LiV2Se4 (C2/m); r2SCAN; mean Bader atomic volume of lithium: 3.7 Å3; mean Bader atomic volume of vanadium: 10.1 Å3; mean Bader atomic volume of selenium: 29.5 Å3
SnCeLi2Br8 (P-1, No. 2); r²SCAN+rVV10; mean Bader atomic volume of lithium: 3.9 Å3; mean Bader atomic volume of cerium: 19.0 Å3; mean Bader atomic volume of tin: 22.8 Å3; mean Bader atomic volume of bromine: 40.2 Å3